Simulation summary

Calculations on an extra La atom in densified amorphous SiO2 (charge 0, mean over cells' lowest sites) with r2SCAN (remark: not checked against measurements; the glass is a bond-switching model) yield a solution energy (against bulk La) of 0.04 eV and a solution energy (against a free La atom) of -3.89 eV.